Simulation summary

1. Ag2MnP2S6 in C2/c: r2SCAN+rVV10 and HSE06 centre of the most intense infrared absorption band 552 cm^-1, integrated molar absorption coefficient of the strongest IR band 947 km/mol, infrared intensity sum 2968 km/mol, maximum polar LO phonon wavenumber 584 cm^-1